Computed values

Within hybrid DFT (HSE06), V4Ni (space group C2/m) (-3% biaxial strain in the (001) plane) is found to have an average DOS within approximately ±0.2 eV of the Fermi level of 0.828 states/eV per atom, an energy relative to the unstrained structure of 25.27 meV atom⁻¹ and an average in-plane normal stress (+ tensile, − compressive) of -7.421 GPa.